[r2SCAN] half-Heusler TiRhSb(1 1 0) slab, 8.6-Å-thick slab: electron affinity (EA) = 4.06 eV
[r2SCAN] tetragonal CdBe₃Te₄ (I-42m): ΔH_f = -0.45 eV atom⁻¹
[r2SCAN] triclinic RbLiSnBr₅Cl (P1): average electron effective mass = 0.88 m_0
[PET-OMat-S (machine-learned potential)] monoclinic LaPd₂Sn₂(0 1 0) slab (C2/m), 3.4-Å-thick slab: surface energy = 1.10 J/m^2
[LDA] WMo₄S₄Se₆, Sb on the Se site (SbSe) (site 1 of 6) in a sheet, 1/12 substitution (remark: doubtful): vacuum work function = 5.80 eV
[HSE06] B2 IrAl (Pm-3m), Mo substituting for Ir, 25% Mo: D(E) averaged from about 0.4 eV below to about 0.4 eV above E_F = 0.518 states/eV per atom
[AM05] ferroelectric LiTaO₃ (R3c), Al on the Ta site (AlTa), 1/8 substitution: net magnetic moment of the simulation cell (spin only) = 2 μB, largest atomic spin magnetic moment = 0.530 μB
[LDA] monoclinic In₅AlAs₃Sb₃ (Pm), Pb on the In site (PbIn) (site 4 of 5), 1/10 substitution (remark: doubtful: it includes the strain energy of another functional's geometry): ΔE_sub = 0.87 eV
[TM] trigonal Sc₂Rh₃Ga (P-3m1): D(E) averaged from about 0.4 eV below to about 0.4 eV above E_F = 0.287 states/eV per atom
[HSE06+D3(BJ)] trigonal Zr₄SnSe₅Te₅ (P3m1): D(E) averaged from about 0.4 eV below to about 0.4 eV above E_F = 0.128 states/eV per atom
[HSE06] orthorhombic BiAsSe(1 1 0) slab (Pnma), 3.5-Å-thick slab (remark: doubtful: it includes the strain energy of another functional's geometry): surface energy = 0.26 J/m^2
[r2SCAN] hexagonal RbMnI₃ (P6₃/mmc), Cu on the Mn site (CuMn), 1/6 substitution: cell parameter a = 8.121 Å, c = 6.874 Å, average distance from the dopant site to its 6 nearest neighbors = 2.840 Å, atomic volume change ΔΩ/Ω_0 = -1.759 %
[LDA] 2H-WS₂, Zr on the W site (ZrW), 1/8 substitution (remark: doubtful): net magnetic moment of the simulation cell (spin only) = 0.003 μB
[MS-PBEl] trigonal La₃Sb₂S (P-3m1), neutral S vacancy defect (VS), supercell of 24 atoms: D(E) averaged from about 0.4 eV below to about 0.4 eV above E_F = 0.447 states/eV per atom
[PBEsol] Rh2Zn (I4/mmm): D(E) averaged from about 0.4 eV below to about 0.4 eV above E_F = 1.157 states/eV per atom
[HSE06] orthorhombic La₃FeC₃(0 1 0) slab (Cmcm), 10.6-Å-thick slab: theoretical bandgap = 0.00 eV
[PBEsol] La2Ru2GeSi (P4mm), Al substituting for Si, 1 in 4: ΔE_sub = 1.13 eV
[r²SCAN0] MgC2 (P42/mnm), Cl substituting for Mg, 1 in 16: theoretical gap between the highest occupied and lowest unoccupied levels = 2.371 eV, net magnetic moment of the simulation cell (spin only) = 1 μB, largest atomic spin magnetic moment = 0.343 μB
[rev-vdW-DF2] TiMo2NbSe8 (Pmm2), Te substituting for Se (next to 1 Mo and 2 Ti), 1 in 16: D(E) averaged from about 0.4 eV below to about 0.4 eV above E_F = 0.630 states/eV per atom
[PBEsol] tetragonal Rb₂NaMnF₆(1 0 0) slab (I4/mmm), 11.7-Å-thick slab: magnetization M = 0.40 μB per atom
[LDA] half-Heusler ZrRuSb(1 1 0) slab, 19.9-Å-thick slab: vacuum work function = 4.22 eV
[LAK] tetragonal Ag₅Al₃ (P-4m2), Si on the Al site (SiAl) (next to 8 Ag and 4 Al), 1/12 substitution: D(E) averaged from about 0.4 eV below to about 0.4 eV above E_F = 0.268 states/eV per atom
[PET-OMat-S (machine-learned potential)] rhombohedral BaRh₂Zn (R3m), neutral Zn vacancy defect (VZn), relative to the pure elements, supercell of 32 atoms: E_f = 1.95 eV
[HSE06] ZrAuAl2 (P4/mmm), neutral Al vacancy, 32-atom cell, from the pure elements (remark: doubtful: it includes the strain energy of another functional's geometry): E_f = 2.22 eV
[PBEsol] tetragonal Ca₂MgPd₃Sb₄ (P-4m2), neutral Sb self-interstitial (Sbᵢ), relative to the pure elements, supercell of 30 atoms: E_f = 1.55 eV
[PBEsol] LiInSi₂O₆ pyroxene: theoretical min. direct gap = 3.940 eV
[PBEsol] tetragonal RuCo₂Al₃(1 1 0) slab (P4/mmm), 4.1-Å-thick slab (remark: doubtful): largest atomic spin magnetic moment = 0.645 μB
[PBEsol] tetragonal TiMoAl₄ (I-4m2), neutral Mo vacancy defect (VMo), supercell of 48 atoms (remark: doubtful: it relaxed to a cell whose proportions differ from the given one's by over 8%): D(E) averaged from about 0.4 eV below to about 0.4 eV above E_F = 0.564 states/eV per atom
[HSE06] tetragonal BSi₂P(1 1 0) slab (I-42d), 12.3-Å-thick slab (remark: doubtful: the k-mesh, or the interpolation on it, may be too coarse): theoretical bandgap = 0.00 eV
[mTASK] monoclinic Al₂V₂O₇ (C2/c), neutral vanadium vacancy defect (Va_V), supercell of 44 atoms: net magnetic moment of the simulation cell (spin only) = 3 μB, largest atomic spin magnetic moment = 1.058 μB
[PBEsol+DMFT] trigonal NbSnS₂Se₂ (P-3m1): largest lasting magnetic moment of any d shell in the paramagnetic regime = 0.202 μB, maximum equal-time d-shell moment = 1.710 μB
[HISS] Cs2SrZn2S4 (C2/m), (110) surface, 11.8 Å film: ionisation energy = 5.91 eV